Computed values

## CuFe2Ba3O8 (space group Pmmm)
CHGNet 0.3.0 (machine-learned potential) results
bulk modulus B0: 97 GPa

## PbZnCdSe4 (space group I-4)
TPSS results
effective mass of electrons: 0.08 m₀

## V2TaSi6 (space group C222), P = 5 GPa
SCAN results
theoretical band gap: 0.00 eV

## Ni2ZrSi2 (space group I4/mmm), (001) plane strained biaxially by +2%
DFT-HSE06 results
density of states N(E) averaged over approximately EF ± 0.2 eV: 0.343 states/eV per atom
energy relative to the unstrained structure: 6.932 meV/atom
mean in-plane normal stress in the tension-positive convention: 3.996 GPa

## Li12As2BiP (space group Imm2), [010] axis strained uniaxially by -3.6%
PET-OMAD-S (machine-learned potential) results
energy relative to the unstrained structure: 6.491 meV/atom
axial stress under uniaxial loading (tensile positive): -3.666 GPa

## Ti2Nb2B3 (space group R-3m)
DFT-r2SCAN results
crystallographic density Dx: 5.702 g cm⁻³
average distance from each atom to its closest neighbor: 2.240 angstrom
length of lattice vector a: 3.249 angstrom
mean bond length between the B site and its 6 nearest neighbours: 2.262 angstrom

## LiO2Br (space group P4_2/ncm), (001) plane strained biaxially by +2.4%
HSE06+D3 results
theoretical lowest direct bandgap: 3.319 eV

## InNb8 (space group I4/mmm)
DFT-PBEsol results
density of states N(E) averaged over approximately EF ± 0.2 eV: 1.048 states/eV per atom
isotropic shear modulus μ (Hill approximation): 42.40 GPa
Young's modulus (Voigt–Reuss–Hill average): 117.5 GPa
elastic constant C11: 210.1 GPa
elastic constant C12: 166.1 GPa
elastic constant C13: 132.7 GPa